First-principles data

- ZrTaB$_4$ (space group R$\bar{3}$m): the Boltzmann equation for a metal (r2SCAN, scaled by Ziman's formula, with PBEsol's spin-orbit correction) Ziman resistivity ρ$_e$-ph at T = 77 K (r²SCAN plus SOC correction, if any) 0.67 uOhm cm
- Lu3CdO (space group Pm-3m), spin-orbit: if heavy: the Boltzmann equation for a metal (r2SCAN, scaled by Ziman's formula, with PBEsol's spin-orbit correction) Ziman resistivity ρ$_e$-ph at T = 77 K (r²SCAN plus SOC correction, if any) 4.66 uOhm cm
- Hf$_2$CN (space group P4/mmm): the Boltzmann equation for a metal (r2SCAN, scaled by Ziman's formula, with PBEsol's spin-orbit correction) Ziman resistivity ρ$_e$-ph at T = 77 K (r²SCAN plus SOC correction, if any) 1.33 uOhm cm
- Zr$_2$BeSiTe (space group P$\bar{6}$m2), spin-orbit: if heavy: the Boltzmann equation for a metal (r2SCAN, scaled by Ziman's formula, with PBEsol's spin-orbit correction) Ziman resistivity ρ$_e$-ph at T = 77 K (r²SCAN plus SOC correction, if any) 2.84 uOhm cm
- PdBi$_2$ (space group I4/mmm), spin-orbit: if heavy: the Boltzmann equation for a metal (r2SCAN, scaled by Ziman's formula, with PBEsol's spin-orbit correction) Ziman resistivity ρ$_e$-ph at T = 77 K (r²SCAN plus SOC correction, if any) 23.51 uOhm cm